Simulation summary

Sn4ZrGe3 in P3m1; LDA (remark: doubtful: the gap is so narrow that the bands may be crossed or inverted); calculated E$_g$ (direct) 0.249 eV
MgZn$_3$Cd$_2$O$_6$ in Cm, -1% (100) biaxial strain; PBE; directional harmonic mean hole mass ⟨1/m$_h$*⟩⁻¹ 0.411 m₀; elastic strain energy 1.236 meV atom⁻¹; half-trace of the in-plane stress tensor (compression negative) -1.332 GPa
InGa$_2$AlSe$_4$ in P3m1, +1% (0001) biaxial strain; PBE+D3(BJ); mean atomic volume 26.0 Å³ per atom
TaTe$_2$, free-standing 2D crystal, keeping the PtTe$_2$ lattice; PBEsol; workfunction 4.69 eV